Simulation summary

AM05 predicts that Mn1 Ta3 [#223] has a density of states within about 0.4 eV of the Fermi level of 1.081 states/eV per atom. DFT (LDA) predicts that a neutral Ca vacancy defect (Vac(Ca)) (site 2 of 3) in Ca3 Y1 [#129] (supercell of 32 atoms) has a density of states within about 0.4 eV of the Fermi level of 1.279 states/eV per atom. DFT-r2SCAN gives Hf1 Mg1 Zn2 [#225] a density of states within about 0.4 eV of the Fermi level of 0.302 states/eV per atom. DFT (LDA) gives NpNi2Si2 [I4/mmm] a density of states within about 0.4 eV of the Fermi level of 1.732 states/eV per atom and a largest spin moment on one atom of 3.173 μB. DFT-PBEsol predicts that a neutral Al vacancy defect (Vac(Al)) (4-fold site) in Al1 Sr1 [#63] (supercell of 32 atoms) has a density of states within about 0.4 eV of the Fermi level of 0.716 states/eV per atom. rev-vdW-DF2 gives a neutral Ni vacancy defect (Vac(Ni)) in Ge1 La2 Ni2 Si1 [#99] (supercell of 24 atoms) a density of states within about 0.4 eV of the Fermi level of 0.902 states/eV per atom. DFT-HSE06 gives As1 Ga3 In1 N3 [#8] a density of states within about 0.4 eV of the Fermi level of 0.037 states/eV per atom. DFT-HSE06 predicts that a neutral La-on-Al antisite defect (La(Al)) in Al2 La1 Pt3 [#63] (supercell of 24 atoms) has a density of states within about 0.4 eV of the Fermi level of 0.376 states/eV per atom. MVS gives P substituting for N in Nb8CN4 [P4/mmm] (12.5% P) a density of states within about 0.4 eV of the Fermi level of 0.527 states/eV per atom. DFT-PBEsol gives Al8 Co4 Ni1 Pt1 Ru2 [#139] a density of states within about 0.4 eV of the Fermi level of 0.421 states/eV per atom, an energy of mixing from RuCo2NiAl4 and RuCo2PtAl4 in the P4/mmm structure of -1.967 meV/atom, a shear modulus (Hill average) of 105.6 GPa, a Young's modulus (Hill average) of 268.7 GPa, a highest zone-centre vibration of the computed cell of 449.3 cm⁻¹ and a Poisson's ratio (Hill average) of 0.273. DFT (LDA) predicts that I substituting for Te (site 1 of 2) in Pt4SSe5Te2 [P3m1] (1 in 6) has a density of states within about 0.4 eV of the Fermi level of 0.338 states/eV per atom. TASK gives substitutional Ir on the vanadium site (Ir(V)) (12-fold site) in B2 V3 [#127] (1 in every 18 substituted) a density of states within about 0.4 eV of the Fermi level of 0.385 states/eV per atom. DFT-r2SCAN gives Ag4 Pt4 Sc3 Y1 [#8] a density of states within about 0.4 eV of the Fermi level of 0.476 states/eV per atom and an energy of mixing from YPtAg and ScPtAg in the Cmcm structure of 11.44 meV/atom. DFT-HSE06 gives substitutional Ge on the Ga site (Ge(Ga)) (14-fold site) in Ga4 Pt1 Ru3 [#166] (1 in every 16 substituted) a density of states within about 0.4 eV of the Fermi level of 0.191 states/eV per atom. DFT-PBEsol predicts that substitutional Pd on the Co site (Pd(Co)) (site 2 of 2) in Co4 Ni15 Pt1 [#123] (doped with 12.5% palladium) has a density of states within about 0.4 eV of the Fermi level of 1.368 states/eV per atom, a spin polarisation near the Fermi level of -66.34 %, a net spin moment of the cell of 32.72 μB and a largest spin moment on one atom of 1.824 μB. optB86b-vdW gives Ag3 Al2 Ga1 [#59] a density of states within about 0.4 eV of the Fermi level of 0.248 states/eV per atom. DFT-PBEsol predicts that substitutional Ge on the Si site (Ge(Si)) (next to 3 Hf and 6 Pt) in Hf1 Pt4 Sc1 Si2 [#38] (doped with 12.5% germanium) has a density of states within about 0.4 eV of the Fermi level of 0.335 states/eV per atom. r2SCAN+rVV10 gives Ge2 Ni2 Pd1 Si1 [#99] a density of states within about 0.4 eV of the Fermi level of 0.422 states/eV per atom. DFT-r2SCAN gives Cu3 Mg1 Zn9 [#2] a density of states within about 0.4 eV of the Fermi level of 0.272 states/eV per atom. DFT-HSE06 gives substitutional Sr on the Ba site (Sr(Ba)) in Ba1 Ca1 Zn1 [#123] (doped with 25% strontium) a density of states within about 0.4 eV of the Fermi level of 0.752 states/eV per atom. N12 predicts that a neutral Cu-on-Sn antisite in PdCuSn4 [Fmmm] (24-atom cell) has a density of states within about 0.4 eV of the Fermi level of 0.427 states/eV per atom. DFT-PBEsol predicts that Co2 Sc3 Si3 [#63] has a density of states within about 0.4 eV of the Fermi level of 0.686 states/eV per atom. mBEEF gives a neutral Pt vacancy defect (Vac(Pt)) in Au2 Pt1 [#139] (supercell of 27 atoms) a density of states within about 0.4 eV of the Fermi level of 0.504 states/eV per atom. optB88-vdW predicts that a neutral Sn-on-Pt antisite defect (Sn(Pt)) in Pt2 Se10 Sn2 Ta1 [#164] (supercell of 45 atoms) has a density of states within about 0.4 eV of the Fermi level of 0.214 states/eV per atom. DFT-PBEsol gives substitutional Au on the Al site (Au(Al)) in L21 NbRu₂Al (1 in every 8 substituted) a density of states within about 0.4 eV of the Fermi level of 0.380 states/eV per atom. optB86b-vdW predicts that La substituting for Ca in CaPd4P2 [P42/mnm] (25% La) has a density of states within about 0.4 eV of the Fermi level of 0.541 states/eV per atom. r2SCAN+D3(BJ)-ATM predicts that Au2 Ga2 Sr1 [#67] has a density of states within about 0.4 eV of the Fermi level of 0.409 states/eV per atom. DFT (LDA) gives Al1 Fe1 Si1 [#107] a density of states within about 0.4 eV of the Fermi level of 0.384 states/eV per atom, a spin polarisation near the Fermi level of -8.86 % and a largest spin moment on one atom of 1.041 μB. HSE03 predicts that substitutional F on the N site (F(N)) (6-fold site) in ditungsten trinitride [#194] (doped with 4.17% fluorine) has a density of states within about 0.4 eV of the Fermi level of 0.265 states/eV per atom. SOGGA gives Al3 Ba2 Ga4 Mg1 [#115] a density of states within about 0.4 eV of the Fermi level of 0.314 states/eV per atom. DFT-HSE06 predicts that substitutional Zn on the Pd site (Zn(Pd)) in Ge1 Ni3 Pd1 Si1 [#156] (1 in every 6 substituted) has a density of states within about 0.4 eV of the Fermi level of 0.305 states/eV per atom. rev-vdW-DF2 gives Cr1 O2 Sn1 [#194] (remark: doubtful) a density of states within about 0.4 eV of the Fermi level of 0.180 states/eV per atom.